Calculated properties

Calculations on aqueous [Co(H3SiO4)2(H2O)4]⁺ (octahedral, singlet, ligand bound by 2 O, protonated at O ×6; ligand, in any protonation state: silicate) with B3LYP-D4/C-PCM with 12 explicit outer waters yield a Co–O(ligand) distance (mean) of 1.869 angstrom, an average Co–O<sub>w</sub> bond distance of 1.958 angstrom, a n<sub>HB</sub> donated to outer-shell waters of 11 and a number of hydrogen bonds accepted from outer-sphere water molecules of 7.